Computed values

Crystal	Symmetry	Case	Functional	Result
GaAlIr2Fe2Hf2	P-4m2	-	r2SCAN	optical transition energy (median) 2.030 eV
wadsleyite (magnesium orthosilicate)	-	at a pressure of 10 GPa	PBEsol	optical transition energy (median) 12.54 eV
SnPb3Se3Te	Amm2	-3% isotropic strain within the (001) plane	TASK	optical transition energy (median) 3.094 eV
AsP3	R3m	-2.25% isotropic strain within the (0001) plane	r2SCAN+D3(BJ)	optical transition energy (median) 4.538 eV; average in-plane stress (tensile positive) 0.446 GPa